Simulation summary

When randomly placed interstitial H atoms in Al3Sc [Pm-3m] (5.8 per 100 lattice sites, begun on the site that a learned potential chose) is calculated with PBEsol (remark: the interstitials may not be on their most stable site), the root-mean-square displacement of the atoms from their lattice sites is 0.06 Å, the largest principal strain against the perfect crystal at equal volume (in any cell, uncertain by up to 2 points) is 0.4 %, the mean number of Al neighbors of an interstitial is 3 and the mean number of Sc neighbors of an interstitial is 1. When randomly placed Si atoms on Ti sites in TiN [Fm-3m] (5.8 per 100 lattice sites, or 12% of the Ti sites) is calculated with PBEsol, the root-mean-square displacement of the atoms from their lattice sites is 0.10 Å and the largest principal strain against the perfect crystal at equal volume (in any cell, uncertain by up to 2 points) is 0.3 %.